Calculated properties

| Formula | Symmetry | System | experimental value | Theory | Remark | Surface energy γ [J/m^2] |
|---|---|---|---|---|---|---|
| columbium carbide | F-43m | (1 1 0) slab, slab thickness = 5.1 Å | NbC (Fm-3m): mean surface energy = 2.35 J/m² | DFT-PBEsol | - | 2.2 |
| cinnabar-type mercury(II) selenide | P3_121 | (10-10) slab, slab thickness = 9.8 Å | - | DFT-PBE | doubtful: it includes the strain energy of another functional's geometry | 0.2 |
| beta-ZrSi | Cmcm | (010) surface, 10.0 Å film | - | WC | doubtful: it includes the strain energy of another functional's geometry | 2.1 |
| Al5 Zn2 | C2/m | (1 0 0) slab, slab thickness = 4.7 Å | - | DFT-PBE | - | 0.8 |